HISS+SOC gives a (11-20)-oriented surface of MgScCu2Ga2 (P-3m1, no. 164) (8.5 Å thick layer) a calculated band gap of 0.00 eV.
optB88-vdW predicts that a neutral Si vacancy defect in CaAu6Si2 (P4/mmm, no. 123) (calculated in a cell of 36 atoms) has a DOS near EF (about ±0.4 eV) of 0.326 states/eV per atom.
DFT (LDA) gives Cd5Sn3S8 (Pmm2, no. 25) a calculated band gap of 0.00 eV.
HISS gives AgIr2Cu21 (P2/m) a DOS near EF (about ±0.4 eV) of 0.286 states/eV per atom.
DFT-PBEsol predicts that Ir substituting for V in ilmenite-type CuVO3 (R-3) (1 in 8) has a substitution energy of 6.11 eV.
DFT-HSE06 predicts that Li2PdTeO6 (R3, no. 146) has a lattice constant a of 5.103 Å and a c-axis lattice parameter of 14.45 Å.
OFR2 gives Sn-site Sb in Pd5SnP (P4/mmm, no. 123) (1 of 4 replaced) a DOS near EF (about ±0.4 eV) of 0.438 states/eV per atom.
PBEsol+DMFT gives vanadium-site Si (12-fold site) in V5Se4 (I4/m, no. 87) (6.67% Si doping) a long-time d-shell moment in the paramagnet (maximum over sites) of 0.348 μ_B and a maximum instantaneous local moment of a d shell of 1.895 μ_B.